DFT results

Q: What does DFT-PBEsol give for cubic Au (No. 229)?
A: The a is 3.262 Å, the mean nearest-neighbor separation is 2.825 Å and the average distance from Au to its 8 nearest neighbors is 2.825 Å.

Q: What does DFT-r2SCAN give for In substituting for Sn (site 3 of 4) in Au3Cu5Sn8 (P2/m) (1 in 16)?
A: The a is 5.222 Å, the lattice parameter b is 4.205 Å, the c lattice constant is 14.66 Å, the avg. dopant–NN distance (6 neighbors) is 2.790 Å and the atomic volume change ΔΩ/Ω0 is -0.258 %.

Q: What does DFT-r2SCAN give for H replacing N (next to 3 Ti and 3 Zr) in rhombohedral Zr2Ti2CN3 (No. 166) (1 out of 12)?
A: The a is 3.150 Å, the c lattice constant is 30.75 Å, the avg. dopant–NN distance (6 neighbors) is 2.284 Å and the atomic volume change ΔΩ/Ω0 is 0.008 %.

Q: What does DFT-PBE give for tetragonal ordered NiGa0.5Al0.5 (No. 123)?
A: The a is 4.091 Å and the c lattice constant is 2.928 Å.

In the lab, LiCl (Fm-3m) shows a = 5.15 Å (rock salt).
Task: estimate the DFT-PBEsol result for rock-salt LiCl (No. 225).
Answer: a 5.073 Å

Q: What does PBE+D3(BJ) give for Sb replacing Sn (site 2 of 2) in trigonal TiSn3Se8 (No. 164) (1 out of 9)?
A: The a is 3.761 Å, the c lattice constant is 23.86 Å, the avg. dopant–NN distance (6 neighbors) is 2.750 Å and the atomic volume change ΔΩ/Ω0 is 0.440 %.

Task: estimate the DFT-PBEsol result for Au replacing Ir in rhombohedral IrCo3GeSi3 (No. 146) (1 out of 4).
Answer: a 6.393 Å, c lattice constant 7.966 Å, avg. dopant–NN distance (13 neighbors) 2.651 Å and atomic volume change ΔΩ/Ω0 1.107 %

Task: estimate the DFT-PBEsol result for tetragonal AuGaAl (No. 119) (ε_biaxial = +4.5%, strain plane (001)).
Answer: a 4.450 Å

Task: estimate the DFT-r2SCAN result for Sb substituting for Se in PdSe2 (Pa-3) (1 in 16).
Answer: a 6.258 Å, avg. dopant–NN distance (4 neighbors) 2.632 Å and atomic volume change ΔΩ/Ω0 1.002 %

Task: estimate the DFT-PBEsol result for Cl replacing C (next to 3 Nb and 3 V) in trigonal Nb3VC2N2 (No. 156) (25% Cl doping).
Answer: a 2.950 Å, c lattice constant 11.75 Å, avg. dopant–NN distance (6 neighbors) 2.622 Å and atomic volume change ΔΩ/Ω0 6.224 %

Q: What does PBE+D3(BJ) give for I substituting for Te (next to 3 Bi) in BiSbSeTe2 (R3m) (under +1.5% of biaxial strain in the (0001) plane, 25% I)?
A: The a is 4.306 Å, the c lattice constant is 29.40 Å, the avg. dopant–NN distance (3 neighbors) is 3.229 Å and the atomic volume change ΔΩ/Ω0 is 1.290 %.

Task: estimate the DFT-PBEsol result for C substituting for N in Ga2NP (P3m1) (11.1% C).
Answer: a 3.479 Å, c lattice constant 5.896 Å, avg. dopant–NN distance (4 neighbors) 2.021 Å and atomic volume change ΔΩ/Ω0 -0.405 %